Simulation summary

Formula & Space group & System & Theory & Near-Fermi-level density of states (DOS, window half-width ≈ 0.2 eV) [states/eV per atom] \\
\hline
monoclinic Ba$_{5}$Ga$_{2}$Bi$_{5}$ & #12 & (110) slab, film thickness 13.4 Å & HISS & 0.288 \\